A Si dangling bond (backed by two Si and one Ge, a centre of the Pb family) near the interface of SiO2 on Si0.75Ge0.25(001) strained to Si (0.9 Å into the Si0.75Ge0.25 from interface 1, total charge 0, reaction: Si• + H2 → Si-H + H) was studied in LC-ωPBE (remark: one path at one site in one model; the released atom ends up bonded, not free; the same calculation in HSE06 missed its lab check), where its energy of the initial state relative to the neutral dangling bond alone and H2 in the gas equals 0.12 eV, its energy of the transition state relative to the neutral dangling bond alone and H2 in the gas equals 1.11 eV and its reaction energy from separated reactants to separated products equals 0.94 eV.

a Si dangling bond (two Si and one O back bonds) near the interface of La-doped HfO2/SiO2/Si(001) (0.5 Å into the Si from interface 1, the upper (001) face of Si against SiO2, total charge 0, reaction: Si• + H2 → Si-H + H) was studied in r2SCAN meta-GGA (remark: one path at one site in one model; the released atom ends up bonded, not free; may include a change elsewhere in the stack; the same calculation in HSE06 missed its lab check), where its energy of the initial state relative to the neutral dangling bond alone and H2 in the gas equals -0.05 eV, its energy of the transition state relative to the neutral dangling bond alone and H2 in the gas equals 0.88 eV and its reaction energy from separated reactants to separated products equals 1.01 eV.